crystal  space group  method  calculated band gap [eV]
orthorhombic Ta<sub>2</sub>Bi<sub>2</sub>BaO<sub>9</sub>  Cmc2<sub>1</sub>, no. 36  HSE06  3.7